HSE predicts that Zn_Si near the a-SiO2/a-InGaZnO4 interface (model 2) (at a depth of 5.7 Å in amorphous SiO2 from interface 2, 4-fold coordinated by O) (remark: one site in one model; this method missed its lab check) has a charge transition level above the a-InGaZnO4 VBM for -1 → -2, at the fixed geometry of the initial charge state of 3.28 eV, a reorganization energy in the final charge state, q = -1 → -2 of 1.26 eV, a charge transition level above the a-InGaZnO4 VBM for -2 → -1, at the fixed geometry of the initial charge state of 1.17 eV, a reorganization energy in the final charge state, q = -2 → -1 of 0.85 eV and a configuration-coordinate difference ΔQ between the -1 and -2 charge states of 5.2 amu^½ Å.